| crystal | system | method | remark | O-Hf bond length (min) [Å] | longest O–Hf bond [Å] | O(surface)-Hf(adsorbate) bond distance [Å] | hydrogen-bond distance to the H of the donor O–H group [Å] |
|---|---|---|---|---|---|---|---|
| aminated monoclinic HfO2(001), with 3.8 bridging NH2 and 3.8 bridging OH per nm² | surface O atom (bonded to 2 Hf, and to Hf of the adsorbate; accepting an H bond from O; 0.3 Å below the adsorbate-free surface's top heavy atom) beside intact adsorbed Hf(NMe2)4, coverage 0.95 per nm² | r2SCAN+rVV10 | the surface is metastable, as it has a lower form; at best metastable, as a reacted form is lower | 2.10 | 2.11 | 2.11 | 1.61 |